First-principles data

PBEsol gives a neutral O vacancy in LuFe4Cu3O12 (space group Im-3) (40-atom cell) a D(E) averaged from about 0.4 eV below to about 0.4 eV above E_F of 0.622 states/eV per atom, a near-E_F spin polarization of -34.92 %, a total spin moment per cell of 13.22 Bohr magnetons and a maximum atom-resolved spin moment of 2.005 Bohr magnetons.